Computed values

formula  space group  theory  average Sc 2p3/2 screening shift [eV]
trigonal ZnSc9N10  P-3m1, no. 164  r²SCAN  1.52